Computed values

[HSE06 hybrid DFT] S3O4Cl6 in No. 5: computed energy gap = 4.1 eV
[HSEsol] NaAgBrCl in No. 187: computed energy gap = 2.9 eV